First-principles data

| crystal | symmetry | functional | remark | average electron effective mass [m_e] |
|---|---|---|---|---|
| C8H6CrSe4 | P-1 | r²SCAN | - | 1.51 |
| Bi<sub>4</sub>As<sub>2</sub>Se<sub>3</sub> | P-3m1 | LDA (VWN) | doubtful: the gap is so narrow that the bands may be inverted | 0.08 |